First-principles data

Within r2SCAN+rVV10, Ba3AlSb3 in Cmce is found to have an RMS atomic displacement (Ba, a axis, 298 K) of 0.122 Å, a root mean square displacement (RMSD) of Ba along the crystallographic b axis at 298 K of 0.120 Å, an rms thermal displacement of Ba atoms parallel to c at 298 K of 0.117 Å, an RMS atomic displacement (Al, a axis, 298 K) of 0.109 Å, a root mean square displacement (RMSD) of Al along the crystallographic b axis at 298 K of 0.106 Å and an rms thermal displacement of Al atoms parallel to c at 298 K of 0.108 Å. Within r2SCAN+rVV10, AgMg₂InSe₄ (silver magnesium indium selenide) in Cm is found to have an RMS atomic displacement (In, a axis, 298 K) of 0.133 Å, a root mean square displacement (RMSD) of In along the crystallographic b axis at 298 K of 0.132 Å, an rms thermal displacement of In atoms parallel to c at 298 K of 0.151 Å, an RMS atomic displacement (Se, a axis, 298 K) of 0.141 Å, a root mean square displacement (RMSD) of Se along the crystallographic b axis at 298 K of 0.146 Å and an rms thermal displacement of Se atoms parallel to c at 298 K of 0.142 Å. La2O2Se in P63/mmc was studied in r2SCAN, where its rms thermal displacement of La atoms parallel to c at 298 K equals 0.069 Å, its root mean square atomic displacement (La, ⊥ c, 298 K) equals 0.072 Å, its rms thermal displacement of O atoms parallel to c at 298 K equals 0.083 Å, its root mean square atomic displacement (O, ⊥ c, 298 K) equals 0.089 Å, its rms thermal displacement of Se atoms parallel to c at 298 K equals 0.078 Å and its root mean square atomic displacement (Se, ⊥ c, 298 K) equals 0.086 Å. Within r2SCAN+U, Ba6Ni5O15 in R32 is found to have an rms thermal displacement of Ba atoms parallel to c at 298 K of 0.090 Å, a root mean square atomic displacement (Ba, ⊥ c, 298 K) of 0.081 Å, an rms thermal displacement of Ni atoms parallel to c at 298 K of 0.071 Å, a root mean square atomic displacement (Ni, ⊥ c, 298 K) of 0.070 Å, an rms thermal displacement of O atoms parallel to c at 298 K of 0.085 Å and a root mean square atomic displacement (O, ⊥ c, 298 K) of 0.089 Å. Within r2SCAN+rVV10, RbCaBr₃ (rubidium calcium bromide) in Pnma is found to have an RMS atomic displacement (Br, a axis, 298 K) of 0.174 Å, a root mean square displacement (RMSD) of Br along the crystallographic b axis at 298 K of 0.175 Å and an rms thermal displacement of Br atoms parallel to c at 298 K of 0.182 Å. Within r2SCAN+U, ZnGaVO₄ (zinc gallium vanadium oxide) in C2/m is found to have an RMS atomic displacement (V, a axis, 298 K) of 0.062 Å, a root mean square displacement (RMSD) of V along the crystallographic b axis at 298 K of 0.060 Å, an rms thermal displacement of V atoms parallel to c at 298 K of 0.064 Å, an RMS atomic displacement (O, a axis, 298 K) of 0.071 Å, a root mean square displacement (RMSD) of O along the crystallographic b axis at 298 K of 0.071 Å and an rms thermal displacement of O atoms parallel to c at 298 K of 0.068 Å. Within r2SCAN, BaZnPF in P4/nmm is found to have an rms thermal displacement of Ba atoms parallel to c at 298 K of 0.095 Å, a root mean square atomic displacement (Ba, ⊥ c, 298 K) of 0.090 Å, an rms thermal displacement of Zn atoms parallel to c at 298 K of 0.107 Å, a root mean square atomic displacement (Zn, ⊥ c, 298 K) of 0.101 Å, an rms thermal displacement of P atoms parallel to c at 298 K of 0.093 Å and a root mean square atomic displacement (P, ⊥ c, 298 K) of 0.089 Å. Within r2SCAN, Nb₂Ir₂GaSb (niobium iridium gallium antimonide) in I4̄2d is found to have an rms thermal displacement of Sb atoms parallel to c at 298 K of 0.061 Å and a root mean square atomic displacement (Sb, ⊥ c, 298 K) of 0.060 Å.